DFT results

NiIr₆Ru (P4/mmm), neutral ruthenium-on-nickel antisite defect (RuNi), calculated in a cell of 32 atoms / optPBE-vdW / density of states within about 0.4 eV of the Fermi level: 1.011 states/eV per atom